Relaxed structures from a DFT study of vanadium (V, which isn't a vacancy) on In's site in InAlP2 (P-4m2)

They can include metastable forms and reference structures, such as a clean host or a free molecule. Learned potentials proposed many of the starting structures, and made any amorphous part.

A periodic cell (Al12In11P24V, charge +2), relaxed in r2SCAN:
48
Lattice="-4.0164 -8.0328 -5.6938 4.0164 -8.0328 5.6938 -8.0328 4.0164 5.6938" pbc="T T T"
Al -6.073 -6.061 -2.851
P -2.02 -12.022 -1.56
P -6.023 -8.044 -1.556
P -2.059 -4.059 -1.577
P -6.061 -4.038 -1.581
P -2.026 -8.048 -1.537
In -4.021 -12.023 0.006
In -4.034 -8.042 0.03
In -8.04 -4.028 0.031
In -4.059 -4.04 0.001
V -0.017 -0.003 0.012
P -0.019 -14.216 1.416
P 0 -1.862 1.404
P -8.021 -6.042 1.545
P -8.032 -2 1.532
P -4.026 -2.024 1.536
P -4.031 -10.055 1.597
P 0.014 -10.045 1.579
P -4.002 -6.029 1.56
P 0.029 -6.02 1.569
Al -10.01 -5.994 2.828
Al -6.007 -6.013 2.843
Al -1.989 -6.006 2.84
Al -10.022 -2.06 2.827
Al -6.031 -2.022 2.837
Al -2.037 -1.983 2.826
Al -6.05 -10 2.861
Al -2.006 -10.043 2.857
P -1.946 -8.02 4.123
P -6.02 -4.015 4.133
P -1.974 -3.989 4.108
P -6.024 -0.012 4.131
P -5.988 -8.016 4.15
P -6.241 -12.043 4.276
P 2.196 -8.038 4.259
In -8.011 -8.001 5.646
In -8.05 -0.038 5.631
In -3.961 -8.025 5.685
In 0.002 -8.024 5.747
In -8.017 -4.019 5.687
In -3.997 -3.996 5.656
In -4.019 -0.004 5.686
P -4.011 -6.004 7.222
P -4 -2.009 7.239
P -0.038 -5.989 7.262
Al -5.989 -6.07 8.534
Al -2.057 -6.051 8.549
Al -5.978 -1.967 8.537

A periodic cell (Al12In11P24V, atomic moments summing to 1.8 μB), relaxed in r2SCAN:
48
Lattice="-4.0164 -8.0328 -5.6938 4.0164 -8.0328 5.6938 -8.0328 4.0164 5.6938" pbc="T T T"
V -4.02 -8.034 -5.684
Al -6.027 -6.042 -2.862
Al -2.022 -6.046 -2.867
P -2.007 -12.039 -1.565
P -6.032 -8.038 -1.553
P -6.047 -4.03 -1.566
P -2.029 -4.032 -1.568
P -2.011 -8.04 -1.545
In -4.008 -12.046 0
In -4.025 -8.04 0.009
In -8.071 -4.025 -0.01
In -4.035 -4.019 -0.006
P -0.012 -14.156 1.475
P -8.038 -2.013 1.54
P -4.023 -2.011 1.546
P -0.004 -1.91 1.471
P -4.024 -10.05 1.569
P 0.01 -10.047 1.562
P -8.03 -6.025 1.55
P -4.008 -6.024 1.552
P 0.019 -6.017 1.558
Al -2.004 -10.045 2.848
Al -10.048 -6.011 2.826
Al -6.018 -6.025 2.843
Al -1.993 -6.02 2.844
Al -6.032 -2.012 2.838
Al -2.004 -1.995 2.825
Al -6.041 -10.047 2.862
P -6.009 -8.031 4.137
P -1.975 -8.031 4.133
P -6.021 -4.017 4.133
P -1.992 -4.003 4.125
P -6.031 -0.003 4.128
P -6.148 -12.047 4.207
P 2.124 -8.032 4.209
In -8.02 -8.05 5.686
In -3.992 -8.035 5.686
In 0.037 -8.028 5.7
In -8.024 -4.017 5.694
In -4.007 -4.009 5.68
In -8.039 0.017 5.68
In -4.026 0.007 5.687
P -4.014 -6.023 7.229
P -4.009 -2 7.233
P -0.016 -6.013 7.255
Al -6.005 -6.022 8.55
Al -2.031 -6.015 8.553
Al -5.998 -2.013 8.55

A periodic cell (Al12In11P24V, charge -2, atomic moments summing to 2.7 μB), relaxed in r2SCAN with forces of up to 0.11 eV/Å left:
48
Lattice="-4.0164 -8.0328 -5.6938 4.0164 -8.0328 5.6938 -8.0328 4.0164 5.6938" pbc="T T T"
Al -2.047 -10.038 -2.854
Al -5.977 -6.029 -2.863
Al -2.041 -6.018 -2.857
P -1.991 -12.072 -1.565
P -1.996 -3.998 -1.553
P -6.033 -8.032 -1.54
P -1.996 -8.028 -1.544
P -6.023 -4.02 -1.546
In 0.004 -12.144 0.04
In -4.011 -8.036 0
In 0.002 -8.034 0.016
In -8.107 -4.008 -0.045
In -4.011 -3.998 -0.002
In -0.005 -3.917 0.045
P 0.013 -14.196 1.527
P -4.006 -10.05 1.547
P 0.003 -10.063 1.542
P -8.055 -6.006 1.549
P 0 -6.004 1.544
P -8.051 -2.011 1.547
P -0.002 -1.865 1.532
P -4.019 -6.02 1.556
P -4.01 -1.994 1.566
Al -6.033 -10.084 2.84
Al -1.997 -10.054 2.847
Al -6.045 -6.03 2.838
Al -6.038 -1.995 2.831
Al -1.97 -1.998 2.832
Al 2.011 -10.01 2.859
Al 2.011 -6.07 2.857
Al -2.001 -6.033 2.851
P -6.042 -8.052 4.118
P -1.998 -8.043 4.14
P -6.029 -4.014 4.129
P -1.999 -4.022 4.139
P -6.046 0.019 4.125
P -6.118 -12.046 4.151
P 2.098 -8.042 4.162
In -4.023 -8.043 5.672
In 0.082 -8.035 5.666
In -4.011 -4.022 5.685
In 0.025 -4.038 5.691
In -4.036 0.018 5.686
P -4.022 -6.036 7.225
P -4.025 -2.002 7.221
P 0.02 -6.038 7.25
Al -2.008 -5.985 8.531
V -4.016 -4.018 11.375

A periodic cell (Al12In11P24V, charge -1, atomic moments summing to 2.3 μB), relaxed in r2SCAN with forces of up to 0.15 eV/Å left:
48
Lattice="-4.0164 -8.0328 -5.6938 4.0164 -8.0328 5.6938 -8.0328 4.0164 5.6938" pbc="T T T"
Al -2.031 -10.033 -2.837
Al -5.995 -6.033 -2.848
Al -2.024 -6.028 -2.834
P -1.994 -12.065 -1.563
P -2.01 -4.002 -1.555
P -6.035 -8.032 -1.534
P -2.001 -8.032 -1.525
P -6.043 -4.021 -1.546
In -3.993 -12.064 0.001
In 0.011 -12.123 0.019
In -4.021 -8.035 0.014
In 0.011 -8.033 0.016
In -8.117 -4.015 -0.038
In -4.022 -4.004 0.001
In -0.004 -3.94 0.022
P 0.014 -14.166 1.539
P 0.004 -10.064 1.543
P -8.056 -6.012 1.549
P 0.008 -6.003 1.545
P -8.05 -2.014 1.543
P 0.012 -1.887 1.526
P -4.015 -10.053 1.56
P -4.018 -6.018 1.562
P -4.009 -1.997 1.562
Al -6.043 -10.082 2.846
Al -1.997 -10.053 2.844
Al -6.043 -6.031 2.839
Al -1.994 -6.025 2.844
Al -6.037 -2 2.833
Al -1.976 -1.992 2.84
P -6.026 -8.052 4.119
P -1.974 -8.039 4.133
P 2.123 -8.041 4.14
P -6.029 -4.016 4.124
P -1.988 -4.013 4.131
P -6.045 0.015 4.121
P -6.167 -12.058 4.17
In -4.006 -8.047 5.668
In 0.081 -8.035 5.666
V 3.985 -8.023 5.705
In -4.011 -4.013 5.669
In -4.042 0.016 5.685
P -4.012 -6.031 7.206
P -4.017 -2.002 7.215
P 0.015 -6.036 7.251
Al -6.008 -6.011 8.528
Al -2.018 -5.996 8.528
Al -6.009 -2.033 8.534

A periodic cell (Al12In11P24V, charge +1, atomic moments summing to 1 μB), relaxed in r2SCAN:
48
Lattice="-4.0164 -8.0328 -5.6938 4.0164 -8.0328 5.6938 -8.0328 4.0164 5.6938" pbc="T T T"
Al -6.05 -6.049 -2.863
P -2.005 -12.03 -1.565
P -6.025 -8.04 -1.56
P -2.007 -8.04 -1.55
P -6.064 -4.034 -1.574
P -2.042 -4.046 -1.575
In -4.007 -12.034 -0.002
In -4.021 -8.039 0.007
In -8.075 -4.026 0.003
In -4.05 -4.03 -0.007
V 0 -0.002 0.003
P -0.011 -14.203 1.462
P -8.021 -6.033 1.538
P -4 -6.028 1.55
P -8.03 -2.005 1.527
P -4.018 -2.015 1.532
P 0.002 -1.871 1.456
P 0.021 -10.06 1.559
P -4.02 -10.045 1.571
P 0.03 -6.008 1.554
Al -1.998 -10.05 2.84
Al -6.039 -10.027 2.849
Al -10.02 -6.002 2.823
Al -6.008 -6.018 2.836
Al -1.984 -6.012 2.835
Al -10.031 -2.042 2.821
Al -6.027 -2.016 2.83
Al -2.016 -1.99 2.823
P -5.989 -8.027 4.13
P -1.938 -8.031 4.116
P -6.015 -4.015 4.126
P -1.976 -3.998 4.112
P -6.026 -0.005 4.119
P -6.207 -12.046 4.2
P 2.195 -8.039 4.196
In -8.041 0.007 5.647
In -8.003 -8.044 5.655
In -3.962 -8.034 5.669
In 0.05 -8.027 5.711
In -8.015 -4.019 5.686
In -3.996 -4.004 5.661
In -4.023 0.002 5.677
P -4.007 -6.021 7.21
P -0.021 -6.007 7.246
P -3.999 -2.004 7.224
Al -5.988 -6.055 8.53
Al -2.041 -6.032 8.537
Al -5.981 -1.984 8.534

A periodic cell (Al24In23P48V, atomic moments summing to 1.8 μB), relaxed in r2SCAN:
96
Lattice="0 8.0328 11.3876 8.0328 -12.0491 0 8.0328 12.0491 0" pbc="T T T"
In 8.033 -8.084 0.006
In 4.014 -4.014 0
In 8.033 -4.03 0.003
In 12.052 -4.011 0
In 8.033 0.003 0.002
In 4.015 4.012 -0.001
In 8.036 4.034 0.006
In 12.056 4.012 0.002
In 8.035 8.082 0.002
V 8.026 12.048 0.013
P 8.037 -10.16 1.499
P 8.033 -6.058 1.543
P 4.013 -2.003 1.548
P 8.032 -2.015 1.55
P 4.016 2.004 1.55
P 4.016 6.023 1.545
P 12.049 6.023 1.546
P 8.032 6.058 1.548
P 8.03 10.155 1.494
P 12.051 -2.003 1.55
P 8.03 2.019 1.556
P 12.049 2.002 1.552
Al 6.024 -6.03 2.842
Al 10.04 -6.029 2.842
Al 6.02 -2.008 2.844
Al 10.041 -2.009 2.845
Al 2.003 1.986 2.839
Al 14.064 1.99 2.833
Al 6.021 6.032 2.845
Al 10.041 6.031 2.846
Al 6.031 10.054 2.835
Al 10.032 10.057 2.833
Al 6.018 2.013 2.854
Al 10.041 2.014 2.851
P 6.032 -4.019 4.138
P 10.039 -4.02 4.14
P 6.024 -0.002 4.143
P 10.043 0 4.14
P 1.997 4.006 4.128
P 6.021 4.027 4.15
P 14.07 4.005 4.128
P 6.034 8.042 4.136
P 10.033 8.046 4.132
P 2.014 -0.007 4.158
P 14.05 -0.004 4.151
P 10.044 4.025 4.151
In 8.034 -4.015 5.697
In 4.024 -0.009 5.707
In 8.034 0.003 5.691
In 12.041 -0.007 5.704
In 4 4.02 5.695
In 8.032 4.02 5.701
In 12.065 4.022 5.694
In 4.018 8.038 5.691
In 8.034 8.039 5.695
In 12.049 8.041 5.684
In 8.03 12.047 5.699
In 8.033 16.06 5.692
P 8.031 -6.031 7.237
P 8.032 -2.002 7.241
P 4.016 2.009 7.244
P 8.033 2.007 7.245
P 12.048 2.01 7.242
P 8.032 6.032 7.249
P 12.059 6.041 7.248
P 8.03 14.056 7.246
P 4.001 6.034 7.254
P 4.005 10.031 7.262
P 8.035 10.039 7.253
P 12.064 10.027 7.262
Al 6.024 2.009 8.54
Al 10.041 2.007 8.541
Al 6.017 6.025 8.544
Al 10.045 6.026 8.545
Al 6.021 10.041 8.547
Al 10.047 10.043 8.548
Al 6.021 14.058 8.542
Al 10.039 14.058 8.54
Al 6.045 -2.019 8.563
Al 10.022 -2.021 8.56
Al 1.987 6.035 8.557
Al 14.072 6.034 8.554
P 6.028 0.002 9.836
P 10.036 -0.002 9.836
P 2.007 4.016 9.834
P 6.025 4.015 9.838
P 10.042 4.013 9.838
P 14.061 4.018 9.835
P 6.007 8.033 9.841
P 10.059 8.034 9.841
P 6.028 12.052 9.84
P 10.046 12.054 9.84
P 1.883 8.031 9.903
P 14.181 8.029 9.899
In 3.974 8.034 11.378
In 12.092 8.033 11.379

A periodic cell (Al24In23P48V, charge -1, atomic moments summing to 2.4 μB), relaxed in r2SCAN:
96
Lattice="0 8.0328 11.3876 8.0328 -12.0491 0 8.0328 12.0491 0" pbc="T T T"
In 8.038 -8.12 0.039
In 4.006 -4.006 0.002
In 8.035 -4.03 0.01
In 12.059 -4.008 0
In 4.008 4.006 0.002
In 8.034 4.034 0.004
In 8.034 8.122 0.037
P 8.063 -10.163 1.54
P 8.034 -6.052 1.545
P 12.07 -1.998 1.548
P 12.073 1.998 1.547
P 4.019 6.024 1.546
P 12.05 6.021 1.545
P 8.032 6.051 1.543
P 8.057 10.163 1.535
P 4.008 -1.999 1.55
P 8.037 -2.008 1.553
P 4.012 1.999 1.552
P 8.037 2.013 1.551
Al 6.025 -6.029 2.845
Al 10.041 -6.026 2.845
Al 6.014 -2.005 2.838
Al 10.056 -2.004 2.837
Al 1.993 2.003 2.847
Al 6.018 2.01 2.841
Al 10.056 2.005 2.833
Al 14.101 1.996 2.838
Al 6.027 6.027 2.846
Al 10.038 6.026 2.844
Al 6.066 10.047 2.838
Al 10.021 10.05 2.847
P 6.024 -4.016 4.136
P 10.05 -4.013 4.135
P 6.027 0.003 4.141
P 10.046 0.003 4.138
P 2.021 4.02 4.146
P 6.023 4.019 4.147
P 10.04 4.012 4.134
P 14.063 4.01 4.137
P 6.029 8.032 4.143
P 10.046 8.03 4.142
P 2.015 0.001 4.157
P 14.053 -0.005 4.158
In 8.036 -4.015 5.686
In 4.015 0.005 5.7
In 8.037 0.001 5.691
In 12.049 -0.01 5.706
In 0.007 4.018 5.688
In 4.014 4.031 5.712
In 8.036 4.019 5.695
In 12.051 4.006 5.685
In 4.022 8.034 5.698
In 8.038 8.03 5.693
In 12.049 8.029 5.698
In 8.036 12.046 5.7
P 8.032 -6.027 7.229
P 8.033 -2.006 7.231
P 8.032 2.011 7.247
P 12.042 6.009 7.233
P 12.046 10.044 7.238
P 8.033 14.058 7.248
P 4.021 2.011 7.255
P 12.046 2.005 7.25
P 4.007 6.036 7.266
P 8.031 6.025 7.251
P 4.003 10.033 7.262
P 8.031 10.034 7.251
Al 6.025 -2.023 8.53
Al 10.043 6.025 8.543
Al 14.055 6.032 8.525
Al 6.019 10.033 8.547
Al 10.043 10.037 8.543
Al 10.02 -2.056 8.571
Al 6.027 2.001 8.557
Al 10.037 1.997 8.553
Al 6.019 6.033 8.552
Al 1.986 6.07 8.572
Al 6.025 14.066 8.551
Al 10.038 14.072 8.553
P 6.04 -0.014 9.839
P 10.033 -0.016 9.839
P 1.998 4.032 9.841
P 6.028 4.017 9.843
P 10.041 4.014 9.839
P 14.068 4.026 9.838
P 10.053 8.031 9.841
P 14.106 8.027 9.786
P 6.026 12.049 9.838
P 10.042 12.05 9.835
P 1.854 8.032 9.912
P 6.004 8.035 9.851
In 3.927 8.034 11.359
In 8.029 8.035 11.383
In 12.109 8.032 11.354
V 15.947 8.036 11.383
In 12.059 12.04 11.384

A periodic cell (Al24In23P48V, charge +1, atomic moments summing to 1 μB), relaxed in r2SCAN:
96
Lattice="0 8.0328 11.3876 8.0328 -12.0491 0 8.0328 12.0491 0" pbc="T T T"
In 4.023 -4.022 0
In 12.04 -4.022 -0.001
In 3.977 0.004 0.014
In 8.03 0.007 0.006
In 12.087 0.001 0.015
V 16.055 0 0.009
In 4.022 4.023 0.003
In 8.032 4.049 0.001
In 12.045 4.024 0.002
P 8.032 -10.215 1.494
P 8.032 -6.079 1.539
P 4.016 -2.01 1.543
P 8.03 -2.021 1.538
P 12.045 -2.012 1.545
P 4.017 2.012 1.549
P 12.049 2.013 1.548
P 8.03 6.083 1.548
P 8.031 10.211 1.484
P 8.033 2.031 1.552
P 4.015 6.026 1.553
P 12.047 6.025 1.554
Al 6.023 -6.04 2.84
Al 10.037 -6.04 2.841
Al 6.027 -2.007 2.841
Al 10.031 -2.009 2.842
Al 2.021 1.978 2.845
Al 14.042 1.977 2.845
Al 6.02 6.044 2.847
Al 10.039 6.043 2.848
Al 6.009 10.066 2.838
Al 10.052 10.071 2.839
Al 6.024 2.018 2.854
Al 10.038 2.016 2.854
P 6.024 -4.023 4.125
P 10.042 -4.025 4.127
P 6.023 0 4.137
P 10.04 -0.003 4.138
P 1.998 3.995 4.127
P 6.022 4.036 4.143
P 10.042 4.033 4.143
P 14.065 3.996 4.126
P 6.035 8.057 4.132
P 10.029 8.061 4.128
P 2.015 -0.004 4.169
P 14.049 -0.009 4.166
In 8.032 -4.012 5.674
In 4.036 -0.004 5.715
In 8.031 0.012 5.684
In 12.027 -0.002 5.712
In 4.006 4.016 5.694
In 8.032 4.022 5.696
In 12.057 4.014 5.692
In 4.015 8.041 5.683
In 8.033 8.038 5.697
In 12.049 8.043 5.678
In 8.03 12.046 5.712
In 8.031 16.053 5.685
P 8.03 -6.023 7.222
P 8.033 -2.008 7.227
P 8.03 2.009 7.241
P 8.029 6.031 7.247
P 12.064 6.04 7.245
P 8.032 14.061 7.248
P 4.014 2.012 7.251
P 12.048 2.012 7.251
P 3.994 6.038 7.251
P 4 10.028 7.264
P 8.033 10.034 7.256
P 12.066 10.023 7.263
Al 6.052 -1.997 8.546
Al 10.013 -2.001 8.547
Al 6.026 2.011 8.541
Al 10.034 2.012 8.538
Al 1.978 6.017 8.544
Al 6.012 6.023 8.538
Al 10.044 6.025 8.536
Al 14.079 6.019 8.539
Al 6.017 10.045 8.547
Al 10.046 10.043 8.548
Al 6.023 14.057 8.542
Al 10.037 14.055 8.544
P 6.021 -0.003 9.839
P 10.05 -0.002 9.835
P 2.014 4.019 9.837
P 6.023 4.016 9.833
P 10.042 4.017 9.831
P 14.049 4.024 9.835
P 5.99 8.033 9.838
P 10.074 8.032 9.841
P 6.023 12.054 9.838
P 10.042 12.051 9.839
P 1.823 8.031 9.908
P 14.237 8.035 9.899
In 8.037 -0.054 11.366
In 8.033 3.991 11.381
In 8.032 16.117 11.363

A periodic cell (Al12In11P24V, charge +2), relaxed in HSE06:
48
Lattice="-4.0164 -8.0328 -5.6938 4.0164 -8.0328 5.6938 -8.0328 4.0164 5.6938" pbc="T T T"
Al -6.081 -6.069 -2.857
P -2.028 -12.006 -1.559
P -2.058 -4.073 -1.576
P -6.072 -4.046 -1.58
P -6.018 -8.041 -1.545
P -2.019 -8.046 -1.532
In -4.028 -12.02 0.005
In -4.026 -8.046 0.032
In -8.052 -4.026 0.032
In -4.06 -4.043 -0.008
V -0.015 -0.002 0.005
P -0.022 -14.236 1.407
P 0 -1.839 1.398
P -8.012 -6.038 1.539
P -8.027 -1.999 1.527
P -4.028 -2.028 1.525
P -4.039 -10.055 1.598
P 0.024 -10.065 1.577
P -4 -6.029 1.552
P 0.039 -6.004 1.565
Al -10.005 -5.982 2.819
Al -6.002 -6.01 2.846
Al -1.985 -6.01 2.841
Al -10.021 -2.07 2.818
Al -6.027 -2.022 2.84
Al -2.039 -1.97 2.819
Al -6.061 -9.997 2.868
Al -2.005 -10.047 2.855
P -1.935 -8.025 4.134
P -6.03 -4.013 4.145
P -1.974 -3.983 4.101
P -6.024 -0.018 4.144
P -5.989 -8.012 4.157
P -6.252 -12.045 4.276
P 2.211 -8.034 4.264
In -8.018 -8.019 5.64
In -3.997 -4.001 5.649
In -8.052 -0.019 5.629
In -3.961 -8.023 5.683
In -8.022 -4.021 5.702
In -4.017 -0.006 5.689
In 0.017 -8.018 5.756
P -4.015 -6.003 7.216
P -4.003 -2.018 7.23
P -0.051 -5.983 7.264
Al -5.98 -6.078 8.545
Al -5.971 -1.957 8.545
Al -2.07 -6.058 8.558

A periodic cell (Al12In11P24V, charge +1, net moment 1 μB), relaxed in HSE06:
48
Lattice="-4.0164 -8.0328 -5.6938 4.0164 -8.0328 5.6938 -8.0328 4.0164 5.6938" pbc="T T T"
Al -6.048 -6.053 -2.866
P -2.007 -12.026 -1.564
P -6.02 -8.039 -1.555
P -6.071 -4.038 -1.573
P -2.039 -4.048 -1.572
P -2.004 -8.041 -1.539
In -4.011 -12.033 -0.007
In -4.019 -8.043 0.01
In -8.083 -4.022 0.001
In -4.05 -4.03 -0.014
P -0.008 -14.213 1.461
P -8.023 -6.029 1.533
P -3.999 -6.026 1.542
P 0.038 -5.997 1.544
P -8.032 -2.005 1.524
P -4.016 -2.019 1.526
P 0.005 -1.856 1.455
P -4.02 -10.052 1.569
P 0.024 -10.074 1.553
Al -1.996 -10.049 2.843
Al -10.021 -5.997 2.824
Al -6.008 -6.017 2.835
Al -1.98 -6.013 2.831
Al -10.032 -2.047 2.824
Al -6.025 -2.014 2.83
Al -2.014 -1.986 2.82
Al -6.042 -10.024 2.851
P -5.992 -8.024 4.139
P -1.929 -8.028 4.125
P -6.023 -4.014 4.133
P -1.981 -3.996 4.111
P -6.027 -0.007 4.132
P -6.209 -12.049 4.196
P 2.191 -8.037 4.196
In -8.011 -8.06 5.655
In -3.961 -8.034 5.667
In 0.059 -8.025 5.717
V 4.013 -8.034 5.688
In -8.016 -4.02 5.697
In -3.999 -4.007 5.659
In -8.044 0.024 5.651
In -4.017 0.002 5.678
P -4.01 -6.022 7.205
P -0.021 -6.001 7.242
P -4.001 -2.007 7.218
Al -5.987 -6.055 8.534
Al -2.043 -6.038 8.537
Al -5.978 -1.984 8.537

A periodic cell (Al12In11P24V, net moment 2 μB), relaxed in HSE06:
48
Lattice="-4.0164 -8.0328 -5.6938 4.0164 -8.0328 5.6938 -8.0328 4.0164 5.6938" pbc="T T T"
Al -6.026 -6.034 -2.865
Al -2.022 -6.039 -2.867
P -2.005 -12.038 -1.556
P -6.026 -8.033 -1.555
P -2.01 -8.037 -1.552
P -6.046 -4.028 -1.555
P -2.018 -4.031 -1.559
In -4.008 -12.047 0.001
In -4.02 -8.039 0.003
In -0.002 -8.035 0.006
In -8.076 -4.017 -0.014
In -4.027 -4.018 -0.008
In -0.007 -3.983 -0.004
V -0.007 -0.001 0.005
P -0.01 -14.159 1.483
P -8.032 -6.022 1.539
P -4.011 -6.025 1.545
P 0.021 -6.008 1.546
P -8.034 -2.011 1.542
P -4.018 -2.009 1.54
P -0.003 -1.907 1.481
P 0.011 -10.058 1.55
P -4.022 -10.046 1.561
Al -2.002 -10.046 2.848
Al -10.048 -6.015 2.827
Al -6.022 -6.024 2.843
Al -1.993 -6.023 2.84
Al -6.026 -2.01 2.842
Al -2.001 -1.998 2.828
Al -6.036 -10.049 2.865
P -6.018 -8.029 4.143
P -1.979 -8.032 4.142
P -6.029 -4.016 4.144
P -1.993 -4.008 4.13
P -6.033 -0.001 4.139
P -6.144 -12.051 4.2
P 2.118 -8.034 4.195
In -8.026 -8.066 5.692
In -3.999 -8.036 5.687
In 0.045 -8.029 5.691
In -4.007 -4.01 5.681
In -4.021 0 5.687
P -4.018 -6.023 7.229
P -0.016 -6.021 7.246
P -4.011 -2.006 7.236
Al -6.01 -6.025 8.552
Al -2.029 -6.015 8.551
Al -6.004 -2.011 8.554

A periodic cell (Al12In11P24V, charge -1, net moment 3 μB), relaxed in HSE06:
48
Lattice="-4.0164 -8.0328 -5.6938 4.0164 -8.0328 5.6938 -8.0328 4.0164 5.6938" pbc="T T T"
Al -2.025 -10.044 -2.839
Al -5.994 -6.02 -2.849
Al -2.018 -6.015 -2.831
P -1.981 -12.068 -1.551
P -6.027 -8.029 -1.543
P -2.004 -8.032 -1.538
P -6.049 -4.016 -1.533
P -1.992 -4 -1.537
In -3.989 -12.064 -0.002
In 0.009 -12.14 0.033
In -4.015 -8.038 0.007
In -0.003 -8.035 0.015
In -8.124 -4.012 -0.041
In -4.017 -4.003 -0.005
In 0 -3.919 0.039
P 0 -10.074 1.524
P -8.046 -6.01 1.543
P -4.015 -6.02 1.548
P 0.003 -5.995 1.524
P -8.043 -2.015 1.542
P -4.003 -1.997 1.549
P 0.019 -1.884 1.543
P 0.023 -14.16 1.562
P -4.013 -10.053 1.551
Al -1.996 -10.052 2.843
Al -6.036 -6.029 2.841
Al -1.994 -6.027 2.841
Al -6.028 -1.998 2.833
Al -1.972 -2.003 2.841
Al -6.035 -10.079 2.853
P -6.034 -8.046 4.132
P -1.981 -8.039 4.141
P 2.087 -8.044 4.102
P -6.035 -4.013 4.136
P -1.994 -4.02 4.143
P -6.046 0.011 4.137
P -6.156 -12.059 4.163
In -4.01 -8.047 5.673
In 0.079 -8.034 5.656
V 3.957 -8.014 5.692
In -4.014 -4.018 5.679
In -4.032 0.014 5.684
P -4.014 -6.036 7.214
P 0.015 -6.039 7.24
P -4.017 -2.003 7.22
Al -6.021 -6.022 8.524
Al -2.011 -5.999 8.535
Al -6.023 -2.027 8.528

A periodic cell (Al12In11P24V, charge -2, net moment 4 μB), relaxed in HSE06:
48
Lattice="-4.0164 -8.0328 -5.6938 4.0164 -8.0328 5.6938 -8.0328 4.0164 5.6938" pbc="T T T"
Al -2.048 -10.042 -2.861
Al -5.973 -6.022 -2.87
Al -2.038 -6.012 -2.86
P -1.984 -12.068 -1.559
P -1.999 -8.028 -1.553
P -6.025 -8.028 -1.545
P -6.031 -4.015 -1.538
P -1.984 -3.997 -1.546
In -0.004 -12.155 0.047
In -4.006 -8.034 -0.006
In -0.011 -8.032 0.017
In -8.114 -4.005 -0.047
In -4.005 -3.999 -0.013
In -0.007 -3.91 0.055
P 0.019 -14.186 1.537
P -0.003 -10.07 1.525
P -4.004 -10.047 1.537
P -8.051 -6.007 1.538
P -4.019 -6.018 1.544
P 0 -5.998 1.536
P -8.043 -2.013 1.543
P -0.004 -1.875 1.542
P -4.013 -1.999 1.555
Al -6.026 -10.08 2.847
Al -1.997 -10.048 2.848
Al -6.043 -6.031 2.838
Al -2.002 -6.039 2.85
Al -6.033 -1.991 2.84
Al -1.971 -2.003 2.829
Al 2 -10.011 2.858
Al 2.006 -6.07 2.863
P -6.104 -12.047 4.137
P -6.049 -8.045 4.134
P 2.088 -8.045 4.149
P -6.039 -4.014 4.137
P -2.003 -4.027 4.144
P -6.046 0.019 4.145
P -2 -8.042 4.16
In -4.029 -8.037 5.681
In 0.09 -8.037 5.661
In -4.016 -4.022 5.686
In 0.026 -4.039 5.687
In -4.025 0.007 5.689
P -4.025 -6.027 7.23
P 0.019 -6.043 7.241
P -4.024 -2.012 7.229
Al -2.004 -5.989 8.535
V -4.014 -4.017 11.366

A periodic cell (Al12In11P24V, charge +2), relaxed in DD-RSH-CAM:
48
Lattice="-4.0164 -8.0328 -5.6938 4.0164 -8.0328 5.6938 -8.0328 4.0164 5.6938" pbc="T T T"
Al -6.081 -6.072 -2.861
P -2.03 -12 -1.567
P -6.018 -8.04 -1.55
P -6.075 -4.05 -1.588
P -2.061 -4.077 -1.584
P -2.02 -8.045 -1.535
In -4.028 -12.02 0.005
In -4.028 -8.049 0.035
In -8.057 -4.027 0.03
In -4.062 -4.044 -0.009
V -0.014 -0.002 0.004
P -0.023 -14.244 1.406
P -0.002 -1.83 1.397
P -8.01 -6.038 1.544
P -8.025 -2.001 1.531
P -4.03 -2.028 1.529
P -4.042 -10.058 1.609
P 0.026 -10.068 1.587
P -3.998 -6.029 1.557
P 0.044 -6.002 1.574
Al -10.005 -5.977 2.815
Al -6 -6.01 2.846
Al -1.983 -6.009 2.841
Al -10.021 -2.074 2.814
Al -6.027 -2.023 2.841
Al -2.04 -1.966 2.816
Al -6.066 -9.998 2.873
Al -2.006 -10.048 2.857
P -1.93 -8.024 4.128
P -6.031 -4.013 4.14
P -1.972 -3.979 4.092
P -6.023 -0.02 4.138
P -5.987 -8.009 4.152
P -6.26 -12.046 4.275
P 2.219 -8.034 4.264
In -8.018 -8.023 5.638
In -3.995 -4 5.647
In -8.052 -0.015 5.627
In -3.959 -8.023 5.682
In -8.022 -4.021 5.704
In -4.016 -0.006 5.689
In 0.024 -8.016 5.757
P -4.015 -6.003 7.22
P -4.003 -2.017 7.234
P -0.057 -5.981 7.272
Al -5.977 -6.079 8.549
Al -2.075 -6.058 8.563
Al -5.966 -1.956 8.551

A periodic cell (Al12In11P24V, charge +2), relaxed in DD-RSH-CAM:
48
Lattice="-4.0164 -8.0328 -5.6938 4.0164 -8.0328 5.6938 -8.0328 4.0164 5.6938" pbc="T T T"
Al -6.037 -6.053 -2.861
P -2.008 -12.027 -1.561
P -6.092 -4.039 -1.57
P -2.048 -4.046 -1.563
P -6.038 -8.035 -1.542
P -2 -8.037 -1.535
In -4.023 -8.04 -0.02
In 0.014 -8.034 0.02
In -8.108 -4.023 0
In -4.068 -4.033 -0.034
V -0.009 -0.002 0.014
P -0.004 -14.203 1.495
P -8.033 -6.03 1.542
P -8.038 -2.005 1.53
P 0.005 -1.869 1.49
P 0.027 -10.072 1.571
P -4.034 -10.049 1.616
P -4.01 -6.033 1.593
P 0.035 -5.993 1.565
P -4.022 -2.02 1.566
Al -1.982 -10.049 2.845
Al -10.025 -5.997 2.841
Al -1.967 -6.018 2.843
Al -10.032 -2.042 2.838
Al -6.047 -2.018 2.841
Al -2.004 -1.981 2.829
Al -6.072 -10.019 2.863
Al -6.037 -6.017 2.855
P -5.992 -8.025 4.146
P -1.936 -8.034 4.134
P -6.025 -4.013 4.139
P -1.991 -3.994 4.112
P -6.03 -0.004 4.127
P -6.215 -12.05 4.19
P 2.19 -8.037 4.18
In -8.014 -8.062 5.673
In -3.967 -8.033 5.673
In 0.073 -8.027 5.689
In -4.006 -4.005 5.661
In -0.001 -3.997 5.662
In -8.045 0.028 5.662
In -4.034 0.002 5.683
P -4.018 -6.016 7.21
P -4.011 -2.007 7.224
P -0.028 -5.997 7.278
Al -5.99 -6.057 8.542
Al -2.065 -6.039 8.541
Al -5.985 -1.982 8.545
